Computed values

r²SCAN run on cubic Cu3Mn4O12Zn (Im-3) finished: Curie point T_c = 224 K, T_ord (mean field) = 319 K, asymptotic Curie temperature = -259 K, width of the magnon spectrum = 277 meV
r²SCAN+rVV10 run on cubic AsGd (Fm-3m) finished: Gd 5d projected DOS at the Fermi level (states/eV per Gd atom) = 0.074, Gd 4f projected DOS at the Fermi level (states/eV per Gd atom) = 0.012, As 4s projected DOS at the Fermi level (states/eV per As atom) = 0.00, As 4p projected DOS at the Fermi level (states/eV per As atom) = 0.074
r²SCAN run on orthorhombic In6La5Sc (Immm) finished: optical absorption per unit volume of a small spherical particle in water between 400 and 700 nm = 17 μm²/μm³, optical absorption per unit volume of a small spherical particle in water between 700 and 1350 nm = 4.3 μm²/μm³
r²SCAN run on rhombohedral K3LiO8Pb3 (R-3m) finished: m_n* parallel to the (001) plane = 0.36 m_0, effective mass of electrons along the crystallographic c axis = 0.56 m_0
r²SCAN run on monoclinic Ag2F5 (C2/c) finished: Drude plasma frequency = 1.89 eV, v_F,rms = 2.62 ×10⁵ m/s, bulk resistivity × electron mean free path = 37.3 ×10⁻¹⁶ Ω m², plasma frequency along the direction where it is lowest = 1.03 eV, ω_p,max = 2.65 eV, resistivity–mean free path product along the best axis = 19.9 ×10⁻¹⁶ Ω m²
r²SCAN+rVV10 run on monoclinic Ge2La6SeTe3 (C2/m) finished: C11 = 140 GPa, C12 = 19.7 GPa, C13 = 25.3 GPa, C22 = 107 GPa, C23 = 59.3 GPa, C33 = 98.7 GPa
r²SCAN run on trigonal ordered Mg0.125Zn0.875O (P3m1) finished: pressure coefficient of the band gap dE_g/dP = 12.6 meV/GPa, theoretical band-gap deformation potential dE_g/d ln V = -1.85 eV, bulk modulus −V(∂P/∂V) = 147 GPa
r²SCAN run on Ti3Co2In (P4/mmm) (remark: metallic, and in good metals electrons carry most of the heat) finished: K/G = 1.82, longitudinal elastic wave velocity (v_l) = 5.74 km/s, transverse sound velocity = 3.23 km/s, mean acoustic wave velocity = 3.59 km/s, θ_D = 432 K, glass limit of κ_lat = 1.1 W/(m·K)
r²SCAN run on rhombohedral CuGaPdSr (R3m) finished: CIELAB lightness L* = 81, color coordinate a* = 8, CIE b* = 10, C*_ab = 13
r²SCAN+U run on monoclinic Cl2F2FeRb2 (C2/m) finished: total magnetic moment per atom = 0.57 μ_B/atom
r²SCAN run on RbNa2VO4 (I-42m) finished: average net Bader charge per Rb atom = 0.84 e, average net Bader charge per Na atom = 0.88 e, average net Bader charge per V atom = 2.23 e, average net Bader charge per O atom = -1.21 e
r²SCAN run on hexagonal LiMgTl (P6_3/mmc) finished: optical dielectric constant (real part, 633 nm) = -16, dielectric loss factor ε″ at 633 nm wavelength = 12
r²SCAN run on monoclinic Ba2CaO18P4V2 (Pc) finished: average net Bader charge per Ba atom = 1.73 e, average net Bader charge per Ca atom = 1.65 e, average net Bader charge per V atom = 2.34 e, average net Bader charge per P atom = 3.86 e, average net Bader charge per O atom = -1.40 e
r²SCAN+rVV10 run on K2MgBr3F (Immm) finished: cell volume per atom = 25.7 A^3/atom
r²SCAN run on rhombohedral CaLa2Ni2Pt7 (R-3m) finished: Ca 3d projected DOS at the Fermi level (states/eV per Ca atom) = 0.12, La 5d projected DOS at the Fermi level (states/eV per La atom) = 0.36, La 4f projected DOS at the Fermi level (states/eV per La atom) = 0.054, Ni 3d projected DOS at the Fermi level (states/eV per Ni atom) = 0.65, Pt 5d projected DOS at the Fermi level (states/eV per Pt atom) = 0.34
r²SCAN run on ErYCu2O4 (P-3m1) finished: average net Bader charge per Er atom = 2.20 e, average net Bader charge per Y atom = 2.23 e, average net Bader charge per Cu atom = 0.55 e, average net Bader charge per O atom = -1.38 e